| crystal | space group | method | remark | enthalpy of formation [eV/atom] |
|---|---|---|---|---|
| Au1 Cl2 H1 K4 | P2/m, no. 10 | r2SCAN+D3(BJ)-ATM | - | -1.25 |
| In2GeBi2 | C2/m | BLYP | doubtful: it includes the strain energy of another functional's geometry | 0.27 |
| Cd3 S2 Sn2 Te3 | R-3m, no. 166 | r²SCAN | doubtful: the cell's symmetry or starting geometry may have kept it from a lower structure | -0.41 |
| Pd2 Pt1 Zr1 | P4/mmm, no. 123 | GGA-PBEsol | - | -0.93 |
| Ga2 Hf2 La1 | I4/mmm, no. 139 | LDA | doubtful: it includes the strain energy of another functional's geometry | -0.35 |
| Ir1 Mn1 Ni1 Pt1 | Pmmm, no. 47 | PET-OMat-S (machine-learned potential) | - | -0.20 |
| Mo1 P2 Ti1 | P-3m1, no. 164 | MACE-MPA-0 (machine-learned potential) | - | -0.88 |
| Cr2Pt3 | I4/mmm | LDA | doubtful | -0.20 |
| Cu2 O3 S1 Sc2 | Cm, no. 8 | optB86b-vdW | doubtful: it includes the strain energy of another functional's geometry | -2.21 |
| Al1 N5 Sc2 Y2 | Immm, no. 71 | HSE06 | - | -1.63 |
| RbIrSe2 | R3m | PET-OMat-S (machine-learned potential) | - | -0.59 |
| Ag1 Li1 P2 | C2/m, no. 12 | GGA-PBEsol | - | -0.20 |
| Al2 Cu1 Ni1 | Fm-3m, no. 225 | GGA-PBEsol | - | -0.46 |
| Hf4 W1 | I4/m, no. 87 | r2SCAN+rVV10 | - | 0.09 |
| B1 Br1 Cl1 I1 | P21/m, no. 11 | r2SCAN+D3(BJ) | - | -0.75 |
| Mo2 V3 | R-3m, no. 166 | PET-OMat-S (machine-learned potential) | - | -0.10 |